First-principles data

| formula | system | method | remark | result |
|---|---|---|---|---|
| Si0.5Ge0.5(100) slab with one Si-bound OH and one Ge-bound H per dimer, alternating between the two sides of the row | Si atom (in Cl3Si; bonded to 3 Cl, and to O of the surface) of reacted SiHCl3 (split into Cl3HOSi (with OH from the slab, with no bond to the surface) and H (on Si)), coverage = 0.82/nm2 | r²SCAN on r²SCAN+rVV10 geometries | one random arrangement of the alloy; other products may be lower | atoms-in-molecules (AIM) charge on Si in the ground state 2.99 e; Bader charge on core-ionised Si, counting the hole's positive charge 2.67 e; extra electrons in the adsorbate's Bader volumes with the core hole relative to the ground state (overestimate of charge transfer) 0.24 |
| Si(111), with one H on each top Si atom | surface Si atom (bonded to 3 Si, and to O of the adsorbate; level with the adsorbate-free surface's top heavy atom) beside reacted CF3COOH (turned into C2H2F3O2 (with H from the slab, on Si)), coverage 0.87 per nm² | r²SCAN on r²SCAN+rVV10 geometries | other products may be lower | atoms-in-molecules (AIM) charge on Si in the ground state 0.79 e; Bader charge on core-ionised Si, counting the hole's positive charge -0.36 e |
| clean (0001) surface of β-Si3N4 | Si atom (in SiH3; bonded to 3 H, and to N of the surface) of reacted Si2H6 (split into SiH2 (on N and Si), H (on Si) and SiH3 (on N and Si)), coverage = 0.67/nm2 | r²SCAN on r²SCAN+rVV10 geometries | the surface is metastable, as it has a lower form; other products may be lower | atoms-in-molecules (AIM) charge on Si in the ground state 2.71 e; Bader charge on core-ionised Si, counting the hole's positive charge 1.97 e; extra electrons in the adsorbate's Bader volumes with the core hole relative to the ground state (overestimate of charge transfer) 0.48 |
| Si interstitial in a-W39Si23N38 | relaxed from the largest voids, site-averaged | r2SCAN meta-GGA | a learned potential made the glass | net atomic charge of Si from Bader analysis, saddle point of the easiest hop 1.16 e; volume enclosed by the zero-flux surfaces around Si at the lowest-barrier hop's saddle point 11.5 Å³; μ(Si) at the saddle point, lowest-barrier hop 0 μB; dNN(Si) at the saddle point of the lowest-barrier hop 1.72 Å |
| 4H-SiC | defect pair of a chlorine-on-carbon substitution and a gallium-on-silicon substitution (ClC–GaSi), 4H structure, charge state -2, at the carbon site coordinated by 4 Si at 1.88 to 1.90 Å and the silicon site coordinated by 4 C at 1.88 to 1.89 Å | r2SCAN meta-GGA | - | Si Bader charge averaged over 3 atoms located 3.8 Å from the center of the defect 2.77 e; C Bader charge averaged over 2 atoms located 4.0 Å from the center of the defect -2.81 e; Bader atomic charge at a single C site (distance to defect centre: 5.7 Å) -2.80 e |
| OH-terminated amorphous Al2O3 (7.2 OH nm⁻²) | Si atom (bonded to 3 O and C) of intact adsorbed (3-aminopropyl)triethoxysilane, coverage = 0.45/nm2 | r²SCAN on r²SCAN+rVV10 geometries | one small patch, and a learned potential made the glass; the surface is metastable, as it has a lower form | atoms-in-molecules (AIM) charge on Si in the ground state 3.08 e; Bader charge on core-ionised Si, counting the hole's positive charge 2.90 e; extra electrons in the adsorbate's Bader volumes with the core hole relative to the ground state (overestimate of charge transfer) 0.08 |